First-principles data

With DD-PBE0 on HSE06 geometries, we obtain for P on Si's site next to a vacancy of Si in 3C-SiC [F-43m] (3C polytype, charge 0, spin 3/2, about Cs symmetry, nucleus: Si with 4 C at 1.83 to 1.92 Å, 4.91 Å from the atom with the most spin, mean of 2 alike) (remark: the isotropic part lacks core polarization) an isotropic hyperfine interaction with the ²⁹Si nucleus of 9.12 MHz and a ²⁹Si anisotropic HFCC A_aniso (A∥ = A_iso + 2A_aniso) of -0.20 MHz.
With DD-PBE0 on HSE06 geometries, we obtain for Ag_Si in c-Si (charge +1, spin 1, about Cs symmetry, nucleus: Si with 3 Si at 2.33 to 2.35 Å and 1 Ag at 2.49 Å, with the most spin) (remark: the ground state is unsure; the isotropic part lacks core polarization) an isotropic hyperfine interaction with the ²⁹Si nucleus of -43.1 MHz and a ²⁹Si anisotropic HFCC A_aniso (A∥ = A_iso + 2A_aniso) of -17.7 MHz.
Calculations on the (Li_i–Mg_Si) defect complex in α-quartz SiO2 (charge +1, spin 1, about C2 symmetry, nucleus: Si with 4 O at 1.60 to 1.64 Å, 3.3 Å from the atom with the most spin, mean of 2 alike) with PBEsol on HSE06 geometries (remark: the ground state is unsure; the isotropic part lacks core polarization) yield an isotropic hyperfine interaction with the ²⁹Si nucleus of 0.69 MHz and a ²⁹Si anisotropic HFCC A_aniso (A∥ = A_iso + 2A_aniso) of -0.21 MHz.
With r2SCAN on HSE06 geometries, we obtain for the (Si_N–Al_Si) defect complex in β-Si3N4 [P6_3/m, no. 176] (charge +1, spin 1/2, on the N site with 3 Si at a mean 1.73 Å, about C1 symmetry, nucleus: Si with 3 N at 1.70 to 1.73 Å and 1 Si at 2.21 Å, 2.21 Å from the atom with the most spin) (remark: this charge is never the stable one; the isotropic part lacks core polarization) an isotropic hyperfine interaction with the ²⁹Si nucleus of -31.5 MHz and a ²⁹Si anisotropic HFCC A_aniso (A∥ = A_iso + 2A_aniso) of -4.19 MHz.